ruthenium zirconium molybdenum nitride RuZrMo4N6 (P3m1), +2% uniaxial deformation along [1-100]
functional: PBE+rVV10L
theoretical bandgap: 0.00 eV